ωB97M-V/SMD//B3LYP-D4 with no outer waters run on [CoCl(OH)(H2O)3](aq), trigonal bipyramidal, quartet finished: IAO net charge q(Co) = 1.35 e, Knizia IAO charge on the ligated Cl atom = -0.80 e, mean IAO charge of the aqua ligands = 0.07 e, IAO partial charge of the OH ligand = -0.77 e, IAO partial charge of the most positively charged hydrogen atom = 0.437 e, N_α − N_β on Co = 2.75
ωB97M-V/SMD//B3LYP-D4 with no outer waters run on [CoCl3(H2O)3](aq), S = 0 state in an octahedral environment finished: IAO net charge q(Co) = 1.27 e, mean IAO partial charge on the Cl ligands = -0.60 e, mean IAO charge of the aqua ligands = 0.18 e, IAO partial charge of the most positively charged hydrogen atom = 0.443 e
ωB97M-V/SMD//B3LYP-D4 with no outer waters run on [Co(S2O3)(H2O)5](aq), octahedral, quartet, ligand bound by 1 S; ligand, in any protonation state: thiosulfate finished: IAO net charge q(Co) = 1.36 e, net charge on the S2O3 ligand from IAO population analysis = -1.62 e, mean IAO charge of the aqua ligands = 0.05 e, IAO partial charge of the most positively charged hydrogen atom = 0.432 e, N_α − N_β on Co = 2.77
ωB97M-V/SMD//B3LYP-D4 with no outer waters run on Co(C6H5O7)(OH)(H2O)2²⁻ ion in water solution, distorted octahedral, quartet, ligand bound by 1 alcohol OH and 2 carboxyl O, protonated at coordinated alcohol O; ligand, in any protonation state: citrate finished: IAO net charge q(Co) = 1.38 e, intrinsic atomic orbital charge on the citrate ligand = -2.68 e, mean IAO charge of the aqua ligands = 0.02 e, IAO partial charge of the OH ligand = -0.74 e, IAO partial charge of the most positively charged hydrogen atom = 0.429 e, N_α − N_β on Co = 2.76
ωB97M-V/SMD//B3LYP-D4 with no outer waters run on [Co(C6H5O7)(H2O)3](aq), octahedral, singlet, ligand bound by 1 alcohol O and 2 carboxyl O, protonated at carboxyl O; ligand, in any protonation state: citrate finished: IAO net charge q(Co) = 1.45 e, intrinsic atomic orbital charge on the citrate ligand = -1.97 e, mean IAO charge of the aqua ligands = 0.17 e, IAO partial charge of the most positively charged hydrogen atom = 0.446 e
ωB97M-V/SMD//B3LYP-D4 with no outer waters run on aqueous [Co(C2H3O2)2(H2O)4], octahedral, quartet, ligand bound by 2 carboxyl O; ligand, in any protonation state: acetate finished: IAO net charge q(Co) = 1.41 e, mean intrinsic atomic orbital charge per acetate ligand = -0.76 e, mean IAO charge of the aqua ligands = 0.03 e, IAO partial charge of the most positively charged hydrogen atom = 0.430 e, N_α − N_β on Co = 2.79
ωB97M-V/SMD//B3LYP-D4 with no outer waters run on [Co(NO3)(H2O)5]²⁺ in aqueous solution, octahedral, singlet, ligand bound by 1 O; ligand, in any protonation state: nitrate finished: IAO net charge q(Co) = 1.51 e, net charge on the NO3 ligand from IAO population analysis = -0.64 e, mean IAO charge of the aqua ligands = 0.22 e, IAO partial charge of the most positively charged hydrogen atom = 0.459 e
ωB97M-V/SMD//B3LYP-D4 with no outer waters run on [Co(C3H2O4)(OH)(H2O)3]⁻(aq), octahedral, quartet, ligand bound by 2 carboxyl O; ligand, in any protonation state: malonate finished: IAO net charge q(Co) = 1.39 e, intrinsic atomic orbital charge on the malonate ligand = -1.75 e, mean IAO charge of the aqua ligands = 0.03 e, IAO partial charge of the OH ligand = -0.73 e, IAO partial charge of the most positively charged hydrogen atom = 0.430 e, N_α − N_β on Co = 2.78
ωB97M-V/SMD//B3LYP-D4 with no outer waters run on [Co(C2H3N3)2(H2O)4]²⁺ in aqueous solution, octahedral, quartet, ligand bound by 2 ring N, protonated at ring N ×2; ligand, in any protonation state: 1,2,4-triazole finished: IAO net charge q(Co) = 1.41 e, mean intrinsic atomic orbital charge per 1,2,4-triazole ligand = 0.15 e, mean IAO charge of the aqua ligands = 0.07 e, IAO partial charge of the most positively charged hydrogen atom = 0.434 e, N_α − N_β on Co = 2.78
ωB97M-V/SMD//B3LYP-D4 with no outer waters run on [Co(NH3)2(H2O)4]²⁺ in aqueous solution, S = 3/2 state in an octahedral environment finished: IAO net charge q(Co) = 1.41 e, average ammine ligand charge (IAO) = 0.13 e, mean IAO charge of the aqua ligands = 0.08 e, IAO partial charge of the most positively charged hydrogen atom = 0.433 e, N_α − N_β on Co = 2.79
ωB97M-V/SMD//B3LYP-D4 with no outer waters run on aqueous [Co(CH5N)(H2O)5]²⁺, octahedral, quartet, ligand bound by 1 amine N; ligand, in any protonation state: methylamine finished: IAO net charge q(Co) = 1.42 e, intrinsic atomic orbital charge on the methylamine ligand = 0.14 e, mean IAO charge of the aqua ligands = 0.09 e, IAO partial charge of the most positively charged hydrogen atom = 0.435 e, N_α − N_β on Co = 2.79
ωB97M-V/SMD//B3LYP-D4 with no outer waters run on [Co(C5H7O2)(H2O)4]+ (solvent: water), octahedral, quartet, ligand bound by 2 carbonyl O; ligand, in any protonation state: acetylacetonate finished: IAO net charge q(Co) = 1.41 e, intrinsic atomic orbital charge on the acetylacetonate ligand = -0.74 e, mean IAO charge of the aqua ligands = 0.08 e, IAO partial charge of the most positively charged hydrogen atom = 0.432 e, N_α − N_β on Co = 2.78
ωB97M-V/SMD//B3LYP-D4 with no outer waters run on aqueous-phase [Co(C6H5N3)(H2O)5]3+, octahedral, singlet, ligand bound by 1 ring N, protonated at ring N; ligand, in any protonation state: benzotriazole finished: IAO net charge q(Co) = 1.49 e, intrinsic atomic orbital charge on the benzotriazole ligand = 0.35 e, mean IAO charge of the aqua ligands = 0.23 e, IAO partial charge of the most positively charged hydrogen atom = 0.460 e
ωB97M-V/SMD//B3LYP-D4 with no outer waters run on [Co(C2H2N3)(H2O)5]+ (solvent: water), octahedral, quartet, ligand bound by 1 ring N; ligand, in any protonation state: 1,2,3-triazole finished: IAO net charge q(Co) = 1.41 e, intrinsic atomic orbital charge on the 1,2,3-triazole ligand = -0.74 e, mean IAO charge of the aqua ligands = 0.07 e, IAO partial charge of the most positively charged hydrogen atom = 0.435 e, N_α − N_β on Co = 2.79
ωB97M-V/SMD//B3LYP-D4 with no outer waters run on Co(C6H4O2)2²⁻ ion in water solution, distorted tetrahedral, quartet, ligand bound by 4 phenolic O; ligand, in any protonation state: catecholate finished: IAO net charge q(Co) = 1.35 e, mean intrinsic atomic orbital charge per catecholate ligand = -1.67 e, N_α − N_β on Co = 2.73